Simulation summary

Calculations on the (001) face of Sn₂FeLiO₆ in C2/c, monoclinic (5.5 Å film) with LDA+U (remark: not the ground state) yield a magnetic moment per atom of 0.50 μB/atom. Calculations on Co₈Si in I4/mmm, tetragonal with GGA-PBEsol yield a magnetic moment per atom of 1.21 μB/atom. Calculations on Ni₃Pt in R3̄m, rhombohedral with PBEsol+SOC yield a magnetic moment per atom of 0.56 μB/atom. In experiments on Ni0.75Pt0.25 (alloy), the saturation moment per atom is 0.44 μB. With r²SCAN+rVV10, we obtain for the (100) face of CrRbI₃ in C2/m, monoclinic (13.6 Å film) a magnetic moment per atom of 0.80 μB/atom. Calculations on the (10-10) surface of PdNi3 in R-3m (5.9 Å film) with r²SCAN yield a magnetic moment per atom of 0.74 μB/atom. With vdW-DF-cx, we obtain for the (110) face of CuAgSc₄ in P4/mmm, tetragonal (9.1 Å film) a magnetic moment per atom of 0.00 μB/atom. With r²SCAN, we obtain for NiCoRhIr in R3m, rhombohedral a magnetic moment per atom of 0.79 μB/atom. Calculations on Ni (nickel) in R3̄m, rhombohedral with BEEF-vdW yield a magnetic moment per atom of 0.63 μB/atom. Experiment gives Ni (Fm-3m) a saturation moment per atom of 0.6 μB (bulk). Calculations on the (001) surface of CrPd5Au6 in Immm (17.9 Å film) with optPBE-vdW (remark: not the ground state) yield a magnetic moment per atom of 0.32 μB/atom. With HSE, we obtain for the (11-20) surface of CoPt2Pd in R-3m (4.1 Å film) a magnetic moment per atom of 0.98 μB/atom. Calculations on CoFe₂Mn₃ in Cmm2, orthorhombic with GGA-PBEsol yield a magnetic moment per atom of 1.43 μB/atom. Calculations on Al₂Cu₂AuAgMn₂ in P4̄m2, tetragonal with r²SCAN yield a magnetic moment per atom of 0.94 μB/atom.